r2SCAN meta-GGA gives BiCu$_3$S$_4$ in Pmn2$_1$ a theoretical band-gap energy of 0.00 eV.

r2SCAN+rVV10 predicts that Hg5TeSe4 in P3m1 has a theoretical band-gap energy of 0.00 eV.

HSE06 hybrid DFT gives Cu$_2$GeTe$_2$Se in Imm2 a theoretical band-gap energy of 0.00 eV.

G0W0 with spin-orbit coupling predicts that Ca3GeN3 in R-3 has a theoretical band-gap energy of 1.54 eV.

HSE06 hybrid DFT predicts that AgIn2AsS2 in Cc has a theoretical band-gap energy of 0.91 eV.

DD-r2SCANH with spin-orbit coupling gives Ga$_8$O$_5$(BO$_4$)(BO$_3$)$_3$ in Cm a theoretical band-gap energy of 6.76 eV. Experimentally, Ga8O5(BO4)(BO3)3 (C2/m) has a band gap of 4.46 eV (powder, sol-gel synthesis).

HSE06 hybrid DFT gives parawollastonite (CaSiO$_3$) a theoretical band-gap energy of 6.71 eV.

r2SCAN+D4 gives ScSe5 in Cmcm a theoretical band-gap energy of 0.00 eV.